DFT results

Formula & Space group & System & Theory & Result & measured \\
\hline
Rh2SbScTeZr & P-4m2 & H_i center & the study of a defect (r²SCAN+rVV10, against HSE06's band edges) & defect formation energy for a midgap Fermi level, minimized over the allowed atomic chemical potentials 1.82 eV & - \\
BiCuS2 & Pnma & - & HSE06 & calculated min. direct gap 1.43 eV; calculated band gap with SOC 1.02 eV & band gap = 1.65 eV, band gap = 1.65 eV (approximate value) \\
GeMo2O5 & C2/c & (010) surface & r²SCAN+U & surface formation energy 1.36 J/m² & - \\
RhW & P4/mmm & - & r²SCAN & magnetization M 0.00 μB per atom & - \\
AgLaO3 & Pnma & - & r²SCAN & shear modulus G 40 GPa; Young's modulus E 107 GPa & - \\
GaNTa2 & P63/mmc & - & r²SCAN & crystallographic density Dx 13.59 g/cc; signed distance to the hull of all other phases (positive above) 132 meV per atom; energy of cohesion 6.60 eV atom⁻¹; DOS at the Fermi level 0.29 per eV per atom & - \\
C4Mn8Sn & I4/m & - & r²SCAN & crystallographic density Dx 6.84 g/cc; signed distance to the hull of all other phases (positive above) 44 meV per atom; energy of cohesion 4.62 eV atom⁻¹; DOS at the Fermi level 0.33 per eV per atom & - \\
B3HgMgZr & P-3m1 & - & r²SCAN & weighted surface energy of the Wulff shape 1.14 J/m²; fraction of the Wulff shape covered by the predominant {hkl} family 57 %; flatness of the Wulff construction 2.92; equilibrium crystal shape (ECS) elongation 1; Wulff shape sphericity Ψ 0.77; E_f of a 5 nm nanoparticle -0.434 eV atom⁻¹ & - \\